Simulation summary

Formula	Space group	Method	Atomic volume [Å3/atom]
MgGeP2	Pna21	PET-OMat-S+D3(BJ) (machine-learned potential)	21.8
Al1 B1 N1 Sb1	R3m, #160	PBEsol	14.4